zinc gold gallium telluride Zn2AuGaTe4 in I-42m, temperature: 300 / r2SCAN+rVV10 / lattice thermal conductivity along the c axis at 300 K (BTE, r2SCAN) 1.37 W/m-K
BS (boron monosulfide) in R-3m / rev-vdW-DF2 / ΔHf -0.46 eV atom⁻¹